Simulation summary

Formula	System	Theory	Remark	Result
hydroxylated (001) surface of anatase TiO₂ with 4.7 terminal OH groups per nm²	O atom (in C2H8NOTi; bonded to H and Ti) of the adsorbed product of the step (O)2Ti(NMe2)2* + H2O → (O)2Ti(NMe2)(OH)* + HNMe2 (earlier: Ti(NMe2)4 binds at O-H and loses NMe2 as HNMe2, then the grafted group loses NMe2 as HNMe2 to another O-H), coverage 0.78 per nm²	r2SCAN+rVV10	the real surface's full reconstruction is left out; one NMe2 had taken a further hydrogen beforehand, which the equation doesn't show; the product may have lower forms	bond length O-H 0.96 Å; bond length O-Ti 1.80 Å; height above the adsorbate-free surface's top heavy atom 2.3 Å
amorphous SiO2 with 2.1 OSiMe3 and 2.1 OH per nm²	O atom (in C3H6O2; bonded to H and C; donating an H bond to O) of reacted EtCOOH (turned into C4H9O2 (with CH3 from the slab, on Si)), coverage 0.69 per nm²	r2SCAN+rVV10	one small patch, and a learned potential made the glass; the surface is metastable, as it has a lower form; other products may be lower	bond length O-H 0.97 Å; bond length O-C 1.42 Å; hydrogen-bond length from H to its acceptor (donated to O) 2.10 Å; height above the adsorbate-free surface's top heavy atom -1.3 Å
bixbyite (Ia-3) Y₂O₃ with a hydroxylated (111) face carrying bridging OH at an areal density of 3.1 nm⁻²	surface O atom (bonded to H and 3 Y; 0.6 Å below the adsorbate-free surface's top heavy atom) beside reacted HCOOH (split into CHO2 (on Y) and H (on O)), coverage 0.52 per nm²	r2SCAN+rVV10	other products may be lower	bond length O-H 0.96 Å; shortest bond length O-Y 2.35 Å; longest bond length O-Y 2.48 Å
amorphous Al₂O₃ with 7.2 OH groups/nm²	surface O atom (bonded to H and 2 Al; donating an H bond to O; 3.4 Å below the adsorbate-free surface's top heavy atom) beside intact adsorbed Hf(MeCp)2Me(OMe), coverage 0.45 per nm²	r2SCAN+rVV10	one small patch, and a learned potential made the glass; the surface is metastable, as it has a lower form; a bond of the surface opens	bond length O-H 1.00 Å; bond length O-Al 1.77 Å; hydrogen-bond length from H to its acceptor (donated to O) 1.55 Å